DFT results

Crystal; Symmetry; Case; Method; Remark; Result
zinc-blende CdSe; F-43m; (110) surface, 6.5 Å film; PET-OMat-S (machine-learned potential); -; surface energy γ 0.29 J m⁻²
Ba2Mg6Ga3; P31m, #157; neutral magnesium-on-barium antisite, periodic cell with 33 atoms; HSEsol; doubtful: the cell's symmetry or starting geometry may have kept it from a lower structure; DOS near EF (about ±0.4 eV) 0.507 states/eV per atom
Mg2Hf2Pt3; R-3m; Zr substituting for Hf, 1 in 8; r2SCAN; -; "a 4.604 Å; cell parameter along the c axis 21.68 Å; average distance from the impurity site to the 13 nearest atoms 3.048 Å; relative change in volume per atom 0.171 %"
GeSi2; Pmna, #53; boron substitutional on silicon (next to 4 Si), site fraction 1/16; r2SCAN; -; energy of substitution 0.84 eV
BaMgGe; P2_13, #198; -; r2SCAN; -; hole conductivity effective mass (directional harmonic mean) 0.542 m0
Ag5In3; P3m1, #156; neutral silver monovacancy (site 1 of 5), Ag-rich environment, 32 atoms per supercell; HSE06; doubtful: it includes the strain energy of another functional's geometry; defect formation enthalpy ΔHf 0.56 eV
Al3AsSb2; P6_3mc, #186; -; HSE06; -; "a 4.237 Å; cell parameter along the c axis 20.95 Å; ρ 4.073 g/cm^3; ⟨dNN⟩ 2.566 Å; minimum nearest-neighbour distance 2.479 Å"
CuPt-ordered In2PAs; R3m, #160; (11-20) surface, film thickness 4.2 Å; PBEsol; -; ionisation energy 5.24 eV
BaSrSi; Pnma, #62; (100) surface, film thickness 4.2 Å; r²SCAN+SOC; -; calculated band gap 0.39 eV
La3Ga; P6_3/mmc, #194; -; r²SCAN+SOC; -; DOS near EF (about ±0.4 eV) 1.014 states/eV per atom
Ti4SiC2S; P-6m2, #187; (11-20) surface, film thickness 6.2 Å; r2SCAN; -; "⟨dNN⟩ 2.135 Å; extent of the slab's atomic coordinates along the surface normal 5.637 Å; minimum nearest-neighbour distance 2.007 Å"
CuGeP2; I-42d, #122; (110) surface, film thickness 7.5 Å; optB88-vdW; -; work function φ 5.14 eV
RhAgTe4; P2/m, #10; neutral tellurium monovacancy (4-fold site), periodic cell with 24 atoms; r2SCAN; -; DOS near EF (about ±0.4 eV) 0.380 states/eV per atom
Na4GaI5; C2/m; (100) surface, 13.1 Å film; HSE06; -; "⟨dNN⟩ 3.058 Å; extent of the slab's atomic coordinates along the surface normal 11.98 Å; minimum nearest-neighbour distance 2.927 Å"
In3Ga3S2Se4; P3m1, #156; neutral sulfur monovacancy (site 1 of 2), periodic cell with 36 atoms; HSE06+D3(BJ); -; "calculated largest energy gap near the Fermi level 1.060 eV; calculated ε(lowest unoccupied) − ε(highest occupied) 1.060 eV"
HfPtSe2Te2; Cm, #8; -; r²SCAN+D3(BJ); -; V/N 25.9 Å³/atom